| Compound | Symmetry | Case | Theory | Remark | Result | measured |
|---|---|---|---|---|---|---|
| Al1 V5 | C2/m | - | rev-vdW-DF2 | - | DOS near E$_{F}$ (about ±0.2 eV) 1.303 states/eV per atom | - |
| C$_{8}$H$_{16}$N$_{2}$O$_{8}$S$_{2}$ | P-1 | - | r2SCAN+D3(BJ) | doubtful | effective mass of electrons 3.97 m_e | - |
| Cu3 Ni1 Ru2 W2 | Cm | - | MACE-MPA-0 (machine-learned potential) | - | transverse sound velocity v$_{t}$ of the polycrystalline aggregate 2.585 km/s; θ$_{D}$^el 365.4 K | - |
| Cd4 Ga1 N2 Zn1 | P-6m2 | - | PET-OMat-S (machine-learned potential) | - | elastic tensor component C$_{11}$ 79.49 GPa; elastic tensor component C$_{12}$ 36.54 GPa; elastic tensor component C$_{13}$ 46.26 GPa; elastic tensor component C$_{33}$ 79.94 GPa; elastic tensor component C$_{44}$ -27.17 GPa | - |
| TiSnTaS6 | P3m1 | - | r2SCAN+D3(BJ) | - | enthalpy of formation -1.12 eV/atom | - |
| K1 Nd1 O2 | R-3m | - | GGA-PBEsol | - | theoretical density 5.293 g/cm^3; avg. NN distance r$_{NN}$ 2.474 Å; lattice parameter a 3.557 Å; c lattice constant 18.50 Å; mean distance d$_{avg}$ of the 6 nearest atoms from the Nd site 2.364 Å | density 5.15 g/cm³ (α-NaFeO2 type, powder, directly measured, not X-ray density), a = 3.59, c = 18.65 Å (α-NaFeO2 type, X-ray powder diffraction) |
| Al2 Ge1 Mg1 O6 | P-3m1 | - | r2SCAN+D3(BJ) | - | m$_{h}$* (harmonic average over directions) 1.268 m_e; median ħω of optical transitions 11.31 eV | - |
| TiPbC2 | P3m1 | - | rev-vdW-DF2 | - | DOS near E$_{F}$ (about ±0.4 eV) 0.274 states/eV per atom | - |
| C7 Ge8 Si1 | P3m1 | - | GFN1-xTB (tight binding) | doubtful: it relaxed to a cell whose proportions differ from the given one's by over 8% | cell volume per atom 14.3 Å³ per atom | - |
| Hf3 Ru4 Zr1 | Pmmm | - | HISS | - | calculated E$_{gap}$ 0.00 eV | - |
| Al2 C3 Zr5 | R-3m | - | HSE | - | enthalpy of formation -0.86 eV/atom | - |
| Al1 Co1 U1 | P-62m | +2.25% biaxial strain in the (0001) plane | GGA-PBEsol | - | DOS near E$_{F}$ (about ±0.2 eV) 1.491 states/eV per atom; spin polarization ratio near the Fermi energy 54.01 %; max. atomic spin moment m$_{s}$ 1.056 Bohr magnetons; E(ε) − E(0) 8.319 meV atom⁻¹; ⟨σ$_{∥}$⟩ (tension positive) 3.344 GPa | - |